Simulation summary

DFT-PBEsol run on FeB-type YPt, structure optimized with r2SCAN, axes chosen so that a > c > b finished: Sharvin conductance per unit area through the (001) plane = 0.372 ×10¹⁵ S/m², Sharvin conductance per unit area through the (100) plane = 0.491 ×10¹⁵ S/m², Sharvin conductance per unit area through the (010) plane = 0.537 ×10¹⁵ S/m², Sharvin conductance per unit area through the (110) plane = 0.520 ×10¹⁵ S/m², Sharvin conductance per unit area through the (101) plane = 0.420 ×10¹⁵ S/m², Sharvin conductance per unit area through the (011) plane = 0.463 ×10¹⁵ S/m²
r²SCAN with HSE06 band edges run on periclase (magnesia), Ge_Mg (remark: the host's gap may be too narrow) finished: (+2/0) level relative to the valence band maximum = 4.01 eV, (+2/0) level's depth below the conduction band minimum = 2.52 eV